## orthorhombic O4TiV (#65)
HSE06, on the structure from r²SCAN+U results
ε_inf: 6.82